Calculated properties

We ran HSE06 + spin-orbit coupling on holes in BaBeF4 (Pnma) (remark: The holes are so heavy that they may hop rather than move in bands, which the calculation assumes) and found that its Seebeck coefficient at 900 K (doping 1e+18 per cm³) is 936 μV/K, its Seebeck coefficient at 900 K (doping 1e+19 per cm³) is 738 μV/K, its Seebeck coefficient at 900 K (doping 1e+20 per cm³) is 539 μV/K and its Seebeck coefficient at 900 K (doping 1e+21 per cm³) is 341 μV/K.
When conduction-band electrons in Mg6Bi2PN (Fm-3m, #225) is calculated with HSE06 + spin-orbit coupling, the highest power factor over relaxation time (with a coefficient of at least 100 microvolt per K, 600 K) is 26 ×10¹⁰ W/(m K² s).
We ran r2SCAN + spin-orbit coupling on holes in BaCaGeS4 (P21/m) and found that its Seebeck coefficient at 900 K (doping 1e+18 per cm³) is 703 μV/K, its Seebeck coefficient at 900 K (doping 1e+19 per cm³) is 504 μV/K, its Seebeck coefficient at 900 K (doping 1e+20 per cm³) is 307 μV/K and its Seebeck coefficient at 900 K (doping 1e+21 per cm³) is 121 μV/K.
We ran r2SCAN on ZnBeGe2N4 (I-4) and found that its highest polar longitudinal frequency is 863 cm-1.
We ran r2SCAN and r2SCAN+rVV10 on AgBiSeS (P6_3mc, #186) (remark: signs depend on the cell's orientation) and found that its electrons' part of the Pockels coefficient (r51) is 2.79 pm/V, its electrons' part of the Pockels coefficient (r33) is -1.49 pm/V and its electrons' part of the Pockels coefficient (r13) is 1.80 pm/V.
We ran r2SCAN on Sr2Ir(OH)8 (P2_1/c, #14) and found that its rms displacement along one axis at 298 K (Sr) is 0.094 Å, its rms displacement along one axis at 298 K (Ir) is 0.075 Å, its rms displacement along one axis at 298 K (O) is 0.105 Å and its rms displacement along one axis at 298 K (H) is 0.163 Å.
When Ca4Mg4Fe3H22 (P-43m, #215) is calculated with r2SCAN, the powder d is 3.16 pm/V, the largest d with pump and harmonic polarised alike is 4.32 pm/V, the refractive index is 2.086 and the Miller ratio is 0.084 pm/V.
When ordered GeTe0.25Se0.75 (Pmn2_1, #31) is calculated with HSE06 + spin-orbit coupling, the undoped Seebeck coefficient (600 K) is 260 μV/K and the undoped Seebeck coefficient (900 K) is 131 μV/K.